| crystal | space group | case | functional | remark | result |
|---|---|---|---|---|---|
| CdPtSn2O6 | Cmmm, No. 65 | at 1.5 GPa | r2SCAN meta-GGA | without LO-TO splitting | top zone-centre optical mode 735 cm^-1 |
| CaPdNiP2 | I-4m2 | +2.4% uniaxial strain along [001] | r2SCAN meta-GGA | - | DOS near EF (about ±0.2 eV) 0.446 states/eV per atom; total energy per atom referenced to zero strain 4.719 meV atom⁻¹; stress along the uniaxial loading direction (positive for tension) 3.889 GPa |
| ScGa2AlN4 | P3m1 | - | GGA-PBEsol | - | calculated energy gap 2.5 eV |
| InMnGaF6 | P312, No. 149 | -1.5% biaxial strain in the (0001) plane | evGW0@r²SCAN | - | calculated energy gap 6.7 eV |
| CuInAl3GaO8 | R3m, No. 160 | - | r2SCAN meta-GGA | - | formation energy from the elements -2.4 eV per atom |
| HfTaNi4Si4 | Cmmm | - | LAK | doubtful: it includes the strain energy of another functional's geometry | formation energy from the elements -0.5 eV per atom |
| AuCu2Ag | Pmmm, No. 47 | - | optB88-vdW | - | avg. Fermi velocity vF 10.46 10⁵ m/s |
| Fe3CoNi2Zn2N2 | Fmmm | - | PET-OMat-S (machine-learned potential) | - | V/N 11 Å^3/atom |